Calculated properties

HSE06 gives the complex formed by tantalum on the zirconium site and gallium on the zirconium site ($\mathrm{Ta_{Zr}}$–$\mathrm{Ga_{Zr}}$) in monoclinic zirconium(IV) oxide in P2$_1$/c, No. 14 (charge +1, spin 1/2, about C1 symmetry, nucleus: Zr with 7 O at 2.04 to 2.30 Å, 2.3 Å from the atom with the most spin) (remark: a lower, rearranged state exists; the isotropic part lacks core polarization) an axial ⁹¹Zr hyperfine coupling b (A∥ = a + 2b) of 0.59 MHz. HSE06 gives the complex formed by a hydrogen interstitial and yttrium on the zirconium site ($\mathrm{H_{i}}$–$\mathrm{Y_{Zr}}$) in ordered Hf$_{0.5}$Zr$_{0.5}$O$_2$ in Pc, No. 7 (polar orthorhombic phase, Hf and Zr in alternate (001) planes, charge +1, spin 1/2, about C1 symmetry, nucleus: Zr with 7 O at 2.07 to 2.20 Å and 1 H at 2.43 Å, 3.2 Å from the atom with the most spin) (remark: a lower, rearranged state exists; the isotropic part lacks core polarization) an axial ⁹¹Zr hyperfine coupling b (A∥ = a + 2b) of -0.18 MHz.